DFT results

According to r2SCAN, the 151Eu Mössbauer spectrum of hcp Eu (space group P63/mmc) has an isomer shift against EuF3 (Eu) of -6.0 mm/s, a quadrupole coupling (Eu) of 2.36 mm/s, a field gradient Vzz (Eu) of 1.88 ×10²¹ V/m² and a field gradient's asymmetry (Eu) of 0.02.
At the r2SCAN level, the 151Eu Mössbauer spectrum of EuP6N12H4 (space group Fmm2) shows an isomer shift against EuF3 (Eu) of -13.8 mm/s, a quadrupole coupling (Eu) of -20.21 mm/s, a field gradient Vzz (Eu) of -16.1 ×10²¹ V/m² and a field gradient's asymmetry (Eu) of 0.04.
According to r2SCAN, the 151Eu Mössbauer spectrum of Eu2O2S (space group P-3m1) has an isomer shift against EuF3 (Eu) of 0.6 mm/s.
At the r2SCAN level, the 151Eu Mössbauer spectrum of EuBiVO5 (space group P-1) shows an isomer shift against EuF3 (Eu) of -10.1 mm/s, a quadrupole coupling (Eu) of 9.54 mm/s, a field gradient Vzz (Eu) of 7.59 ×10²¹ V/m² and a field gradient's asymmetry (Eu) of 0.81.